Q: What does GGA-PBEsol give for tetragonal Sr₄Sb₂O (I4mm) (-1% uniaxial strain along [001])?
A: The calculated minimum direct band gap is 0.997 eV.

Q: What does DFT-LDA give for ilmenite-type zinc metagermanate (R-3)?
A: The cell volume per atom is 9.6 Å^3/atom.

Task: estimate the GGA-PBEsol result for triclinic ScAl₄Sb₃P₂ (P1) (remark: doubtful).
Answer: ε(0) 14.1

Q: What does PET-OMAD-S (machine-learned potential) give for monoclinic Na₄AuBr₂Cl (P2/m)?
A: The E_f is -1.24 eV atom⁻¹.